Simulation summary

[PBEsol] Al6SbAs5 (R3): elastic constant C13 = 34.15 GPa, elastic constant C33 = 139.3 GPa, elastic constant C44 = 29.00 GPa, Poisson's ratio (Hill average) = 0.276, Vickers hardness (empirical estimate) = 5.415 GPa, longitudinal speed of sound in a polycrystal = 5.513 km/s
[r²SCAN+D3(BJ)] Mo3ReS6Te2 (Imm2), +0.75% biaxial strain in the (010) plane: longest distance from Re to its first shell of neighbours = 2.409 Å, strain normal to the (010) plane = -0.438 %
[HSE06] W2MoCrN4 (P-6) (remark: doubtful): net magnetic moment = 0.28 μB per atom
[mBJ] HfO2 (Pca21), -1.5% uniaxial strain along [001]: computed band gap = 6.10 eV [experimental value: unstrained HfO2 (amorphous): band gap = 5.7 eV (electron energy loss spectroscopy)]
[PBEsol] Ti3Pt (Cmcm): elastic Debye temperature = 243.0 K
[TASK] AgNaIn2Te4 (I-42m): hole mass (harmonic mean over directions) = 0.453 m_e
[r²SCAN+D4] Li4UO5 (I4/m) (remark: doubtful): hole mass (harmonic mean over directions) = 4.128 m_e
[HSE06] Ba2NiAg3Si2 (P3m1), at 4 GPa: density of states within about 0.2 eV of the Fermi level = 0.310 states/eV per atom
[PET-OMat-S (machine-learned potential)] Y4SiGeSe2 (Cmmm): lowest optical phonon at the zone centre (negative if imaginary) = 87.08 cm⁻¹
[SevenNet-0 (machine-learned potential)] CaAgCl6 (R-3m): lowest optical phonon at the zone centre (negative if imaginary) = -57.54 cm⁻¹
[MACE-MPA-0 (machine-learned potential)] BaMg3O4 (Cmmm): formation energy = -2.38 eV per atom
[PBEsol] Ag2O (Pnma): density of states within about 0.4 eV of the Fermi level = 0.243 states/eV per atom